Simulation summary

* PtGeSe (space group Pca21): r2SCAN ΔH_f -0.62 eV/atom
* Co₂Fe₃Ni₅ (space group P3m1, No. 156): r2SCAN (remark: doubtful: it includes the strain energy of another functional's geometry) ΔH_f 0.03 eV/atom
* CuTi₂W (space group P4/mmm, No. 123): vdW-DF2 (remark: doubtful: it includes the strain energy of another functional's geometry) ΔH_f -0.04 eV/atom
* strontium dithionate (space group R3, No. 146), 2D sheet, 1-layer: r²SCAN+D3(BJ) ΔH_f -1.88 eV/atom